First-principles data

[PBEsol] GeSiN2O (Cm), neutral vacancy on the silicon sublattice, 30-atom cell, chemical potentials of the pure elements: formation energy = 12.9 eV
[rev-vdW-DF2] ZrPtSe3Te (P3m1), neutral antisite selenium on the platinum sublattice, 24-atom cell, chemical potentials of the pure elements: formation energy = 1.5 eV